Within r2SCAN, an O atom (bonded to 1 In and 3 Zn; 3.72 Å from the defect) at interstitial H (charge +1; as a hydroxyl; nearest metals Zn at 2.3 Å, Ga at 2.4 Å, In at 2.5 Å, In at 2.8 Å and Zn at 3.0 Å) in amorphous InGaZnO4 (cooled at 3 K/ps) (remark: such values missed their lab check; a learned potential made the glass; includes a lasting rearrangement of the glass) is found to have a ¹⁷O NMR quadrupolar coupling parameter C_Q of -2.84 MHz and a quadrupole asymmetry parameter η of 0.82.